Si3P4 (No. 121), carriers: electrons by full matrix elements in PBEsol, on HSE06's bands → electron mobility μe (full matrix elements) 240 cm2/V·s
SiC3 (No. 122) by r²SCAN+rVV10 → V/N 7.9 A^3/atom
Nd3TaN4 (No. 15) by r2SCAN → crystal density 9.33 g/cm³, electronic density of states at the Fermi level N(EF) 0.221 per eV per atom
LiCuCdSiSe4 (No. 82), missing selenium atom by the study of a defect in HSE06 (with r²SCAN+rVV10's lattice and size correction) → donor level below the CBM (HSE06) 1.53 eV, HSE06 defect acceptor level above the VBM 2.15 eV, HSE06 energy separation between the deepest anion vacancy level and the nearer band edge 0.65 eV